DFT results

| compound | case | functional | remark | minimum Ti-Ru distance [Å] | minimum Ti-Al distance [Å] | Q_Bader of solute Ti [e] | change in grain boundary normal expansion with respect to the clean boundary [Å] |
|---|---|---|---|---|---|---|---|
| Σ3 (111)[1-10] symmetric tilt grain boundary of CsCl-structured RuAl with substitutional Ti on Al sites | GB solute coverage = 6.49 atoms nm⁻² | r2SCAN | the solute's site lies off the boundary plane | 2.57 | 3.00 | 1.45 | 0.07 |